DFT results

SrSnF6 in Fm-3m, #225, Ga replacing Sn (Ga(Sn)), 1 out of 4 by vdW-DF2 => computed widest band gap in the vicinity of the Fermi level 5.326 eV, computed occupied-unoccupied gap 0.000 eV